{"formula": "Al1 Ga1 N3 Sc1", "sg": "#107", "xc": "PET-OMat-S (machine-learned potential)", "atomic volume [Å^3/atom]": 10.0}
{"formula": "Ag3 In1 Sr2", "sg": "#8", "xc": "r²SCAN+D3(BJ)", "formation energy [eV atom⁻¹]": -0.33}
{"formula": "Co2 Ga1 Y3", "sg": "#123", "case": "-1.5% isotropic strain within the (001) plane", "xc": "r2SCAN", "lowest q = 0 optical phonon frequency ν_opt (minus sign if imaginary) [cm⁻¹]": 79.34}
{"formula": "AuCu2Zn", "sg": "I-4m2", "xc": "optB86b-vdW", "formation energy [eV atom⁻¹]": -0.12}
{"formula": "Pt3 Si1", "sg": "#221", "xc": "OFR2", "density of states within about 0.2 eV of the Fermi energy [states/eV per atom]": 0.365, "average vF [10⁵ m/s]": 3.289}
{"formula": "Ti2TaB6", "sg": "P6/mmm", "xc": "r2SCAN", "atomic volume [Å^3/atom]": 8.7}
{"formula": "As4 Be1 Ge2 Zn1", "sg": "#82", "case": "strained +6.75% in shear between [100] and [001]", "xc": "HSE06", "lowest q = 0 optical phonon frequency ν_opt (minus sign if imaginary) [cm⁻¹]": 89.09}
{"formula": "Bi2 La1 Y1", "sg": "#166", "case": "-0.5% isotropic strain within the (10-10) plane", "xc": "HSE06", "atomic volume [Å^3/atom]": 33.7}